DFT results

Within r2SCAN+rVV10, SiHMe3 adsorbed on Si0.5Ge0.5(100), with OH on each dimer's Si and H on its Ge, on alternate sides of the row (coverage 0.82 per nm², intact) (remark: one random arrangement of the alloy; at best metastable, as a reacted form is lower in r2SCAN+rVV10) is found to have a min. nonbonded d(C···H), C in adsorbate, H in surface of 2.41 Å.
Within HSE06, the H interstitial (H$_{\mathrm{i}}$) in diamond-cubic Ge (No. 227) (at the measured lattice, charge 0, spin 1/2, about D3d symmetry, nucleus: Ge with 4 Ge at 2.43 to 2.45 Å, 5.92 Å from the atom with the most spin, mean of 6 alike) (remark: this charge is never the stable one; probably depends on the cell's size) is found to have a site spin magnetisation (Voronoi-cell integration) of 0.014 electrons, a site-projected net spin of s character (PAW sphere) of 0.005 electrons and a p contribution to the site's PAW-sphere spin magnetisation of 0.004 electrons.
An added Cl atom in PdSi (palladium silicide) (No. 62) (having taken the site of one Si, which it pushed off) was studied in r2SCAN + defect scattering theory (remark: not checked against measurements; less reliable, as a host atom has left its site), where its average residual resistivity per at.% over crystal directions, dilute limit equals 50.8 μΩ cm per at.%, its residual resistivity increase per at.% of defects along [100], dilute limit equals 36.4 μΩ cm per at.%, its residual resistivity increase per at.% of defects along [010], dilute limit equals 58.3 μΩ cm per at.% and its dilute-limit defect resistivity per at.% for current along c equals 57.8 μΩ cm per at.%.
the reaction Al(C2H5)(dmap)* → Al(dmap)* + C2H5* on Al/Cu-terminated η2-CuAl(001) (axes b < c < a) (dmap: 1-dimethylamino-2-propoxide) was studied in optB88-vdW//rev-vdW-DF2 (remark: the same calculation in rev-vdW-DF2 missed its lab check), where its intrinsic activation energy of the surface step, from the adsorbed reactant equals 0.85 eV.
Within PBEsol, the band of the bend of OH bonded to Si (mixed with the Si-O stretch of OH bonded to Si; motion of the slab's own bonds; the lower in wavenumber of 2 such; one mode per cell) at the reacting site before the step O-MoCl4* + BEt3 → O-MoEtCl3* + BEt2Cl (earlier: MoCl5 binds at O-H and loses Cl as HCl) on α-cristobalite SiO2(101) with 4.9 single silanols per nm² (1.6 nm² cell) (remark: not checked against measurements) is found to have a per-cell infrared absorption intensity for light polarized normal to the surface of 2.6 km/mol.
Ag incorporated on the Al sublattice (Ag$_{\mathrm{Al}}$) in Ta$_{2}$AlC (tantalum aluminum carbide) (No. 194) was studied in PBEsol on r2SCAN geometries (remark: not checked against measurements), where its Ag impurity formation energy, referenced to bulk Ag and bulk Al equals 1.06 eV.
An F atom (bonded to Ga of the surface; F-surface Ga 1.78 Å) of reacted NF3 (split into N2 (with N from the slab, on Ga) and 3 × F (on Ga)) on clean GaN(10$\bar{1}$0) slab (coverage 1.01 per nm²) was studied in r2SCAN on r2SCAN+rVV10 geometries (remark: other products may be lower), where its Bader atomic charge q(F) in the electronic ground state equals -0.75 e, its Bader charge of F with the core hole (hole charge included) equals 0.01 e and its screening electrons gained by the adsorbate with the core hole (Bader count, which overstates charge transfer) equals 0.27.
Within r2SCAN, the vacancy–N complex (V$_{\mathrm{O}}$–N$_{\mathrm{O}}$) in monoclinic HfO$_{2}$ (on the O site with 4 Hf neighbours at a mean 2.20 Å and the O site with 3 Hf neighbours at a mean 2.08 Å, net spin 1 μB at charge +2 and 0 μB at charge +1, in a metastable form at charge +2) (remark: one charge is never the lowest (negative U); such values missed their lab check) is found to have an effective vibrational energy ħΩ of the charge +2 state along the +2/+1 configuration coordinate of 22 meV, a reorganization energy in charge state +1, from the optimized geometry of charge state +2 of 1.15 eV, a Huang–Rhys factor in charge state +1, starting from the geometry of charge state +2 of 37, an effective vibrational energy ħΩ of the charge +1 state along the +2/+1 configuration coordinate of 26 meV and a PL band width W(0 K) for electron capture by the +2 state of 0.51 eV.
F on O's site next to interstitial H in alpha-quartz GeO2 (P3121) (charge 0, atom: F with 1 Ge at 1.75 Å, part of the defect) was studied in r2SCAN, where its ground-state q$_{Bader}$(F) equals -0.73 e.
Ti on Mg's site next to interstitial H in MgO (Fm-3m) (charge -1, spin 1, about C3v symmetry, nucleus: O with 5 Mg at 2.05 to 2.12 Å and 1 Ti at 2.23 Å, 2.23 Å from the atom with the most spin, mean of 3 alike) was studied in HSE06, where its isotropic ¹⁷O hyperfine constant A$_{iso}$ equals 0.91 MHz, its ¹⁷O dipolar hyperfine coupling T (A∥ = a$_{iso}$ + 2T) equals -0.92 MHz, its ¹⁷O quadrupolar coupling constant C$_{Q}$ equals -0.16 MHz, its quadrupolar asymmetry parameter η$_{Q}$ equals 0.61, its site spin magnetisation (Voronoi-cell integration) equals 0.033 electrons and its p contribution to the site's PAW-sphere spin magnetisation equals 0.005 electrons.
Within r2SCAN+rVV10, ferroelectric t-PbZr$_{0.5}$Ti$_{0.5}$O$_{3}$(001) (P4mm) between (001)-oriented iridium plates with no voltage across them (16 cation planes thick, ending in (Zr,Ti)O2 below and PbO above, ordered alloy, fcc Ir strained to fit the film, abrupt single-domain model, polarized away from the top interface, planes counted from the interface that the polarization points away from) (remark: not checked against measurements) is found to have an out-of-plane polar offset Δz(cation–anion) at cation plane 13 of 0.41 Å, an out-of-plane polar offset Δz(cation–anion) at cation plane 14 of 0.31 Å, an out-of-plane polar offset Δz(cation–anion) at cation plane 15 of 0.37 Å and an out-of-plane polar offset Δz(cation–anion) at cation plane 16 of 0.37 Å.
An N atom (in C6H18N3Si; bonded to 2 C and Si) of reacted SiH(NMe2)3 (split into C6H18N3Si (on N and Si) and H (on N)) on bare (0001) β-Si$_{3}$N$_{4}$ (coverage 0.67 per nm²) was studied in HSE06 ΔSCF on r2SCAN+rVV10 geometries (remark: its lab check passed, but had no case like this; the surface is metastable, as it has a lower form; other products may be lower), where its binding energy E$_{b}$ of the nitrogen 1s level with respect to the vacuum level of the surface without adsorbates (calibrated to one measured line) equals 403.88 eV and its N 1s chemical shift referenced to the substrate's own N 1s line equals 1.22 eV.